Within r²SCAN+rVV10, an isolated Pt adatom on Ta(110) under 3% biaxial compressive strain (remark: not checked against measurements) is found to have an activation energy for adatom hopping along the easiest direction of 0.654 eV.

Within rev-vdW-DF2, a single Ga adatom on Si(100)-(2×1), with one H on each dimer atom (remark: the same calculation in r2SCAN+rVV10 missed its lab check on metal adatoms) is found to have an adatom adsorption energy E$_{ads}$ (gas-phase atom as zero, negative if bound) of -1.133 eV.

the reaction Co(CH3N(CH3)CH2CHN(CH3)CH3)Cl* → CoCl* + CH3N(CH3)CH2CHN(CH3)CH3* on Co(0001) was studied in rev-vdW-DF2 (remark: this method puts whole depositions too far uphill), where its reaction energy for separately adsorbed reactants and products equals 0.10 eV.

A surface Zr atom (bonded to 6 O, and to N of the adsorbate; 1.0 Å below the adsorbate-free surface's top heavy atom) beside the adsorbed product of the step O-H* + Hf(NMe2)4 → O-Hf(NMe2)3* + HNMe2 on hydroxylated monoclinic ZrO2(001), with 7.5 bridging OH per nm² (coverage 0.93 per nm²) was studied in r²SCAN on r²SCAN+rVV10 geometries (remark: the product may have lower forms), where its ground-state partial charge on Zr from Bader analysis equals 2.64 e and its Q$_{Bader}$ of Zr (final state, incl. core-hole charge) equals 2.66 e.

Within RPBE at r²SCAN's lattice, the Mg–Si complex (MgGa–SiGa) in β-Ga$_{2}$O$_{3}$ (C1-symmetry pair on gallium sites with coordination numbers 6 and 4, Q = 0 e) is found to have an average Si–O bond length over 4 bonds to the defect Si of 1.655 Å.

Within r²SCAN+rVV10, a wurtzite Al$_{0.67}$Sc$_{0.33}$N(0001) capacitor with short-circuited Pt(111) electrodes (8 cation planes thick, ordered alloy with zigzag chains of the rarer cation, fcc Pt strained to fit the film, abrupt single-domain model, with Sc in place of all the outermost cations at its top interface, polarized toward the top interface) (remark: not checked against measurements) is found to have a zero-field out-of-plane polarisation of the structure at the film centre, referenced to the layered hexagonal structure of 111.5 μC/cm², a D-field in the middle of the film of 114.6 μC/cm², a through-thickness strain in the middle of the film relative to bulk strained to the same in-plane lattice of 0.6 % and a mean bulk cation–anion polar displacement along the out-of-plane direction of 0.50 Å.

a single F adatom on Ir(100) was studied in r²SCAN+rVV10, where its shortest distance to an Ir atom at the most stable adsorption site equals 2.10 Å, its Δz from the clean surface's topmost atom, at the most stable binding site equals 1.59 Å, its Bader charge at the lowest-energy site equals -0.61 e and its absolute value of the Hirshfeld-projected spin moment on the adatom, most stable site equals 0.00 Bohr magnetons.

Within HSE06 at r²SCAN's lattice, B on Ga's site next to B on Ga's site in wurtzite GaN in P63mc (charge +1, C1 symmetry, local vibrational mode: the 2nd highest of 13 found about its light atoms) (remark: further local modes may be missing) is found to have an ω$_{harm}$ of 948 cm^-1.

Within DFT-r2SCAN, an In atom (with a share of the trapped electrons; neighbours O at 2.07, 2.15, 2.31 and 2.58 Å; nearest metal In at 2.67 Å; 2.65 Å from the defect) at interstitial H (charge -1; as a hydroxyl; nearest metals In at 2.6 Å, Zn at 2.6 Å, In at 2.6 Å, In at 2.9 Å and Zn at 2.9 Å) in a-In-Zn-O (cation ratio In:Zn = 1:1) (remark: not checked against measurements; a learned potential made the glass; metals trap two of the electrons, and in HSE06 such forms are almost never as stable as charge +1; includes a lasting rearrangement of the glass; without the cell's charged background, about 0.2 eV higher per unit of positive charge; with the core hole its sign may differ) is found to have an In 1s binding energy shift without final-state effects, relative to the In average in the defect-free film of 0.50 eV and an initial-state In 1s core-level binding energy shift relative to the same atom in the defect-free structure of 0.43 eV.

Within DFT-r2SCAN, interstitial Mo in amorphous ZrO$_{2}$ (most stable site in each amorphous cell, cell-averaged) (remark: not checked against measurements; a learned potential made the glass; an electronic state is unsure; charge or spin leaves the guest in some cells) is found to have a transition level ε(2+/0) measured from the VBM of 3.24 eV.

Within DFT-HSE06, the P–vacancy pair (E center) (PGe–VGe) in diamond-cubic Ge in Fd$\bar{3}$m (ground-state configuration in each charge state) (remark: the spin is unsure) is found to have a CTL (-1/-2) referenced to the valence band edge, cell volume changed hydrostatically by -1.5% of 0.442 eV, a CTL (-1/-2) referenced to the valence band edge, cell volume changed hydrostatically by +1.5% of 0.451 eV, an ε(-1/-2) − E$_{VBM}$ at -2% (001) biaxial strain, lowest-energy orientation of 0.271 eV, an ε(-1/-2) − E$_{VBM}$ at +2% (001) biaxial strain, lowest-energy orientation of 0.231 eV, a (-1/-2) charge transition level above the VBM at -1% strain under uniaxial stress along [110], most favorable defect orientation of 0.335 eV and a (-1/-2) charge transition level above the VBM at +1% strain under uniaxial stress along [110], most favorable defect orientation of 0.405 eV.

a ZrSSe/ZrSe$_{2}$ stack with the upper layer slid 5/6 of the long diagonal away from AbC CbA stacking, ZrSSe uppermost in S-Zr-Se order from the bottom (strain-matched to a common lattice, stacking letters run upward with anion sites capitalized, AbC AcB falls at 1/3) was studied in r²SCAN+rVV10 (remark: not checked against measurements), where its total energy relative to the AbC AcB stacking equals 38.82 meV per unit cell, its vertical distance between the nearest atomic planes of adjacent layers equals 3.406 Å and its dipole potential step (upper vacuum relative to lower vacuum) equals -95.3 mV.

Within LAK on r²SCAN geometries, a Zn atom (bonded to 4 O; 3.62 Å from the defect) at an O vacancy holding one H (charge +1; as H on metal; the missing O was bonded to 3 Ga and 1 Zn; nearest metals Ga at 1.7 Å, Ga at 2.1 Å, Ga at 2.3 Å, Zn at 2.8 Å and Ga at 3.5 Å) in amorphous Ga-Zn oxide (Ga:Zn = 5:1) (remark: such values missed their lab check; a learned potential made the glass) is found to have a ⁶⁷Zn quadrupole coupling constant (C_Q) of -15.3 MHz.

Within DFT-r2SCAN, a Ga atom (with a share of the trapped electrons; neighbours O at 1.89, 1.92 and 1.94 Å; nearest metal Zn at 2.46 Å; 1.58 Å from the defect) at an O vacancy holding one H (charge -1; as H on metal; the missing O was bonded to 1 Ga and 3 Zn; nearest metals Ga at 1.6 Å, Zn at 1.7 Å, Zn at 2.1 Å, Zn at 2.2 Å and Zn at 3.0 Å) in a-Ga-Zn-O (cation ratio Ga:Zn = 1:5) (remark: such values missed their lab check; a learned potential made the glass; it may ionize in a larger cell; metals trap two of the electrons, and in HSE06 such forms are almost never as stable as charge +1) is found to have a NQCC C_Q for Ga-71 of -18.4 MHz and a η$_{Q}$ of 0.49.

the polar Pca2₁ phase of ZrO$_{2}$ with 3.12 cat.% Sc and 3.12 cat.% V (zero stress, single Zr$_{30}$ScVO$_{64}$ SQS cell, homogeneous polarization switching with polar and spacer layers interchanged) was studied in HSE06 on r²SCAN+rVV10 geometries, where its calculated band gap E$_{g}$ (at the transition state) equals 3.59 eV.

Within r²SCAN ΔSCF on r²SCAN+rVV10 geometries, a Hf atom (bonded to 4 N, and to O of the surface) of intact adsorbed Hf(NMe2)4 on AlN(0001), with OH on three in four of the top Al atoms and H2O on the rest (coverage 1.00 per nm²) (remark: its lab check passed, but had no case like this; the slab has an unscreened polarization field; the surface is metastable, as it has a lower form; the slab's own field lowers the top's lines by roughly 0.55 eV against the substrate's; its calibration, in a metal, may not carry over; at best metastable, as a reacted form is lower; less sure for a transition metal in a compound) is found to have an E$_{B}$(Hf 4f7/2) (adsorbate-free surface E$_{vac}$ = 0, calibrated to one experimental line) of 20.26 eV.

antipolar orthorhombic (Pbca) ZrO2 with Ba on 6.25% of the cation sites and compensating vacancies on 3.12% of the O sites (clamped to the polar phase's (111) plane at +2% biaxial strain, in its own lowest orientation, one quasi-random Zr30Ba2O62 cell) was studied in DFT (LDA) (remark: not checked against measurements), where its calculated band gap E$_{g}$ (counting any defect levels) equals 3.67 eV.

Within r²SCAN molecular dynamics, the recoil ejection of F from the surface of α-Al$_{2}$O$_{3}$(0001) slab with O exchanged for 2 F at a density of 0.7 per nm², starting from the clean surface (14.97 eV primary knock-on atom F, 2.33 Å deeper than the outermost atom, 3 F–Al bonds to the slab, directed along the normal toward vacuum, 1.37 nm² cell, 0 K, one simulation) is found to have a normal kinetic energy of the F atom at 4.42 fs of 14.09 eV, a normal kinetic energy of the F atom at 9.07 fs of 11.84 eV, a normal kinetic energy of the F atom at 13.37 fs of 8.96 eV, a normal kinetic energy of the F atom at 19.34 fs of 6.06 eV, a normal kinetic energy of the F atom at 26.07 fs of 4.59 eV and a normal kinetic energy of the F atom at 34.82 fs of 3.51 eV.

Within r²SCAN+rVV10, the ligand transfer O* + CH3COCl → O-CO(CH3)* + Cl*, which hands Cl to a top Hf atom (originally bonded to 6 O) on bare ($\bar{1}$11) surface of monoclinic HfO$_{2}$ (1.31 nm² surface cell) (remark: not checked against measurements) is found to have a binding energy of the reactant on the surface before reaction (negative if bound) of -1.17 eV and an energy of the product relative to the separated reactants of -2.99 eV.

Within HSE06 on r²SCAN+rVV10 geometries, the polar Pca2₁ phase of HfO$_{2}$ with 3.12 cat.% Ba and 3.12 cat.% W (stress-free, single Hf$_{30}$BaWO$_{64}$ special quasirandom structure, collective polarization reversal through the nonpolar tetragonal intermediate) (remark: the tetragonal structure is distorted) is found to have a calculated band gap E$_{g}$ (at the transition state) of 4.29 eV.

splitting of chemisorbed CH$_{3}$C(CH)CH$_{3}$ into adsorbed CH$_{3}$C(C)CH$_{3}$ and a hydrogen adatom on Si-terminated Mo$_{5}$Si$_{3}$(110) was studied in rev-vdW-DF2 (remark: this method missed its lab check), where its activation energy (E$_{a}$) relative to the adsorbed reactant state equals 0.74 eV.

Within DFT-PBEsol, boron substituted on an Si site at the coincidence interface of tetragonal MoSi$_{2}$(110) with ruthenium(0001) (one solute atom per 1.24 nm², with Ru strained 1.6% and 1.3% to fit a 7:19 surface-cell match at 4.2° rotation) (remark: the same calculation in r2SCAN missed its lab check; an idealized interface, with no sites tried inside the Ru; the conductor would break within itself first) is found to have a Rice-Wang change in cleavage work per impurity atom (negative when embrittling), impurity left on the Ru side of the cleaved interface of 0.22 eV.

manganese-doped R3m InGaZnO$_{4}$ with a dopant concentration of 1.4×10²¹ cm⁻³ (11.1% of the zinc sites) (crystalline, Ga and Zn in distinct layers, ordered neutral dopants, lattice constants fixed at pristine r2SCAN values, SOC neglected) was studied in HSE06 on r²SCAN geometries (remark: not checked against measurements), where its doping-induced conduction band edge shift (aligned at the host cores) equals 0.030 eV, its spectral weight retained by the conduction band edge equals 99 %, its Mn character at the bottom of the conduction band equals 0.8 % and its CBM spin splitting (minority − majority) equals 0.028 eV.

Within DFT-r2SCAN, C on O's site next to Sn on Si's site in α-quartz SiO2 in P3221 (in its lowest form at each charge) (remark: the supercell may bias an open shell's anisotropy; not checked against measurements) is found to have a min eig(P$_{ij}$), elastic dipole tensor, q = -1, E$_{F}$ − E$_{VBM}$ = 0 (positive for expansion) of 1.9 eV, an elastic dipole tensor, middle principal component, q = -1, E$_{F}$ at VBM, positive if the defect expands the lattice of 4.5 eV and a largest principal elastic dipole component, q = -1, Fermi level referenced to and set at the VBM (positive sign for lattice dilation) of 11.2 eV.